Computed values

GGA-PBE gives Co3Ag3Cu3InPd2 (#156) (remark: doubtful: it includes the strain energy of another functional's geometry) an energy of mixing from CoAgCuIn and CoAgCuPd in the P3m1 structure of -49.09 meV/atom.